{"formula": "a Ga dangling bond (backed by three N) with Mg in place of the Ga near the interface of Si3N4 on the polar faces of GaN", "case": "0.6 Å into the GaN from interface 1, the Ga face, (0001), of GaN against Si3N4", "xc": "HSE06 hybrid DFT", "remark": "one site in one model; a hybrid's energy for a metal is a doubtful reference; not checked against measurements", "passivation reaction energy (negative if exothermic) exchanging atoms with hcp Mg and α-Ga (Fermi level at mid-gap of GaN) [eV]": -0.54}